Calculations on rhombohedral MnTb₇I₁₂ (R-3, #148) with r2SCAN+rVV10 yield a total magnetization excluding 4f moments of 0.00 μB per formula unit.

Calculations on tetragonal HgCuCs₂Cl₆ (I4/mmm, #139) with r2SCAN+rVV10 yield a computed energy band gap of 0.89 eV.

With r2SCAN shifted to the HSE06 gap, we obtain for LiNbAs2O6 (C2) a photon energy hν at the 1 per micron onset of direct absorption of 4.61 eV, a computed E_onset − Eg of 0.10 eV, a photon energy hν at the 10 per micron onset of direct absorption of 4.67 eV, an α_direct at λ = 589 nm of 0.00 per μm and a η_max of an ideal 0.5 μm thick solar cell (direct transitions only) of 0.0 %.

Calculations on C15H14O4 (P-1) with r2SCAN+rVV10 yield a volume of 9.3 Å^3/atom.